{"compound": "In₄Sn₂GaBi", "space_group": "P4̄m2", "method": "PBEsol+D3", "remark": "doubtful: it includes the strain energy of another functional's geometry", "ΔH_mix relative to In₆GaBi (P4/mmm) and Sn₆GaBi (P4/mmm) [meV/atom]": 0.041}
{"compound": "InSn5GaBi", "space_group": "P4/mmm", "method": "GAM", "remark": "doubtful: it includes the strain energy of another functional's geometry", "ΔH_mix relative to In₆GaBi (P4/mmm) and Sn₆GaBi (P4/mmm) [meV/atom]": 5.997}